(20-1)-oriented monoclinic Nd2YTaN4 surface [C2/c] by DFT-r2SCAN (remark: on (20−1), N next to Nd, H to N) => energy of NH3's fragments side by side in r2SCAN -1.11 eV
calcite-type FeBO3, ion: H, by: interstitial, directions: 1 by a search for hops corrected in HSE06 (with a learned potential, which alone relaxed some or all structures) => migration barrier for interstitial H along the easiest path, by HSE06 0.78 eV
monoclinic HgCdSO3F4 [P21] by HSE06+D3 => calculated least direct gap 3.09 eV, calculated band gap with spin-orbit coupling 2.71 eV, density 5.82 g/cm³, energy above competing phases 37 meV/atom
monoclinic Ba4WO7 [P21] by DFT-HSE06 => calculated band gap 4.21 eV
Ba8Ni3Ta4O24 [R-3m] by r2SCAN+U => bulk modulus 105 GPa
Aurivillius-phase SrBi2Ta2O9 [Cmc21] by G0W0 with spin-orbit coupling => calculated band gap 4.17 eV; vs experiment: band gap 3.94 eV (photoconductivity)
tetragonal Ca2LaAl3Sn2O12 [I41/acd], point defect Vac_O⁰, O-rich growth conditions by r2SCAN+rVV10 => formation energy 5.67 eV
Li7Be4Mo9Si14N36 [Amm2] by r2SCAN+rVV10 => magnetic moment 0.00 μB per atom
rhombohedral PrMg2Ni9 [R-3m] by DFT-r2SCAN (remark: 4f moments left out) => magnetic moment 0.27 μB per atom
monoclinic Sc6AsS3 [P21/m] by DFT-r2SCAN => calculated band gap 0.00 eV
orthorhombic Ag6Be2GaSn2MoTe12 [Fmm2] by DFT-HSE06 => calculated band gap 0.00 eV
rhombohedral Hf2Al2C3Bi [R-3m] by DFT-r2SCAN => formation energy -0.56 eV per atom
WReO6 [C2] by DFT-r2SCAN => volume 16.7 Å³ per atom
trigonal Sc2Zr3Hg4B8 [P-3m1] by DFT-r2SCAN => formation energy -0.76 eV per atom
monoclinic NaAgAl2F8 [P21/m] by DFT-r2SCAN => density 3.88 g/cm³, energy above competing phases 5 meV/atom, cohesive energy 4.81 eV/atom
tetragonal Mg2SnSe4 [I4/mmm] by r2SCAN+rVV10 => density 4.94 g/cm³, cohesive energy 3.46 eV/atom, states at Fermi level 0.215 per eV per atom
orthorhombic Nb2S [Cmcm] by r2SCAN+D4 => shear modulus 96 GPa, Young's modulus 246 GPa
LaSc19Hf4N24 [I4/mmm] by DFT-r2SCAN => surface energy of the lowest termination of the easiest face 1.02 J/m²
monoclinic Ba8Bi8AuCl39 [P2] by HSEsol => calculated band gap 1.83 eV
tetragonal Be2Ge3As2Te [P-4m2] by an optimally tuned hybrid (PBE-based, with a spin-orbit correction) => calculated excess of the least direct gap over the band gap, by the optimally tuned hybrid 0.00 eV
YIn30MoSe40S8 [P1] by r2SCAN+rVV10 => bulk modulus 45 GPa
CdIn2GeN4 [I-42m] by DFT-HSE06 => calculated band gap 1.19 eV
Cu4Mg8Al3SiSe16 [P-42m] by r2SCANh => calculated band gap 1.21 eV
KCoB3O6 [C2221] by DFT-HSE06 => calculated least direct gap 4.77 eV
rhombohedral ScInO3 [R-3] by HSE06 with spin-orbit coupling where it matters, at 300 K => density-of-states mass of the electrons in HSE06 0.45 mₑ
Be3N4Te [I-42m] by DFT-r2SCAN => shear modulus 140 GPa, Young's modulus 336 GPa
(221)-oriented monoclinic Ta3W5Mo4 surface [C2/m] by DFT-PBEsol => work function 4.72 eV
rhombohedral In2WN4 [R-3] by DFT-HSE06 => calculated least direct gap 3.18 eV, calculated band gap with spin-orbit coupling 3.18 eV, density 6.70 g/cm³, energy above competing phases 116 meV/atom
Ir2MnGa [Fm-3m] by DFT-r2SCAN => magnetic moment 0.00 μB per atom
Hf10Ge4Si8SbTe [Pmmn] by DFT-r2SCAN => density 9.68 g/cm³, energy above competing phases 16 meV/atom, cohesive energy 5.77 eV/atom, states at Fermi level 0.26 per eV per atom
orthorhombic Al3SbTe3 [Pmn21] by derived from HSE06, and from the study of doping limits (r2SCAN+rVV10, against HSE06's band edges) => span between the two doping limits 0.70 eV
BeW2N4 [R-3m] by r2SCAN+rVV10 => calculated band gap 0.00 eV